DFT results

monoclinic SnH2F2 (P2_1), free-standing 2D crystal, 2-layer by HSEsol => ionization energy 6.58 eV
monoclinic CoSI (C2/m), free-standing 2D crystal, number of layers: 1 by rev-vdW-DF2 => ionization energy 5.10 eV
monoclinic Fe2P2O7 (C2/m), (010) surface, 12.0 Å thick layer by optB88-vdW => ionization energy 4.48 eV
SrHI, S_I in a sheet, 1 out of 8 by r2SCAN+rVV10 (remark: doubtful) => ionization energy 6.76 eV
orthorhombic GaLaSe2 (Cmcm), (001) surface, 8.4 Å thick layer by r2SCAN => ionization energy 3.89 eV
tetragonal AgBSe2 (I-42d), (110) surface, 8.0 Å thick layer by vdW-DF-C09 => ionization energy 5.46 eV
orthorhombic ScLa3O6 (Amm2), (010) surface, 14.0 Å thick layer by HSE06 (remark: doubtful: the cell's symmetry or starting geometry may have kept it from a lower structure) => ionization energy 5.33 eV
chalcopyrite Ga0.5Al0.5As, (110) surface, 14.0 Å thick layer by HSE06 => ionization energy 5.57 eV
rhombohedral Zn4BeS5 (R3m), (11-20) surface, 3.7 Å thick layer by r2SCAN+D3(BJ)-ATM => ionization energy 6.55 eV
trigonal Al3BN2P2 (P3m1), (11-20) surface, 4.9 Å thick layer by vdW-DF-cx => ionization energy 5.24 eV
tetragonal AlZn2AgSe4 (I-42m), (100) surface, 8.6 Å thick layer by r2SCAN => ionization energy 5.97 eV
monoclinic ZrF4 (P2_1/c), (001) surface, 7.7 Å thick layer by HSE06 => ionization energy 11.78 eV
trigonal BiSeBr (P3m1), free-standing 2D crystal, number of layers: 1 by sX-LDA (remark: doubtful) => ionization energy 6.78 eV
trigonal PbCa2I6 (P-31m), free-standing 2D crystal, 3-layer by HISS+SOC => ionization energy 7.06 eV
orthorhombic ZnCu2GeS2Se2 (Pmn2_1), (010) surface, 13.2 Å thick layer by HSE06 => ionization energy 5.62 eV
monoclinic HfCu2S3 (P2_1/m), (100) surface, 18.1 Å thick layer by HSE12s+SOC => ionization energy 5.68 eV
trigonal Al2InNAs2 (P3m1), (11-20) surface, 9.6 Å thick layer by HSE06 => ionization energy 5.63 eV
rhombohedral ZnYPS (R-3m), free-standing 2D crystal, 2-layer by rVV10 => ionization energy 6.29 eV
tetragonal UOSe (P4/nmm), (100) surface, 5.7 Å thick layer by MS0 => ionization energy 4.26 eV
monoclinic NaO2Cl (C2/c), (110) surface, 12.9 Å thick layer by HSE06 => ionization energy 5.71 eV
Cs2SnCl6 (P-3m1), (10-10) surface, 6.2 Å film by r2SCAN => ionization energy 6.51 eV
monoclinic HgCd2Se2Te (Cm), (010) surface, 8.8 Å thick layer by SG4 => ionization energy 5.31 eV
orthorhombic AgSbSe (Pnma), (010) surface, 6.4 Å thick layer by HSE06 => ionization energy 5.35 eV
tetragonal ordered Sr0.5Ca0.5TiO3 (I-42m), (100) surface, 10.8 Å thick layer by r2SCAN => ionization energy 6.52 eV